Simulation summary

| Compound | System | Method | Remark | Result |
|---|---|---|---|---|
| Ta2O5 in the amorphous state | reaction Ta-O + HCl → Ta-Cl + H-O of one molecule with one Ta-O bond, attack on the Ta of an TaO5 unit at one 2.01 Å bond chosen for a low saddle point, leaving O shared by 3 Ta at 100° and 141° to that bond | rev-vdW-DF2 on r2SCAN+rVV10 geometries | not checked against measurements; a learned potential made the glass; the search is unsure in glasses with a metal | energy of the pre-reaction complex relative to the gas-phase molecule and the bare glass 0.14 eV |
| pristine Ta(110) | C atom (in C4F2; bonded to F and C, and to 3 Ta of the surface) of reacted hexafluorobutadiene (split into 4 × F (on Ta) and C4F2 (on Ta)), coverage = 0.81/nm2 | r2SCAN on r2SCAN+rVV10 geometries | other products may be lower | ground-state Bader charge of C -0.06 e; net Bader charge of the core-ionized carbon atom, core-hole charge included -0.72 e; screening electrons gained by the adsorbate with the core hole (Bader count, which overstates charge transfer) 0.92 |
| zinc-blende AsB | Sb_i, lowest-energy structure on the migration pathway | r²SCAN | not checked against measurements | charge-state +1 relaxation volume, Fermi level pinned to the valence band edge 40.1 Å3; defect relaxation volume in charge state +1 at EF = E_CBM 39.0 Å3 |
| CH2CH2I adsorbed on Mo(110) precovered with 5.3 Br per nm² | 1.12 nm² cell | rev-vdW-DF2 | the layer rearranges into a higher form than its reference, and a lower one may exist; an adsorbed state may be short-lived | shortest C–Mo bond length between adsorbate and surface 2.33 Å; shortest H–Mo bond length between adsorbate and surface 2.10 Å; shortest I–Mo bond length between adsorbate and surface 2.73 Å; d_max(C-H) within the adsorbate 1.14 Å; C–C bond length in the adsorbate 1.51 Å; length of the C–I bond in the adsorbed state 2.26 Å |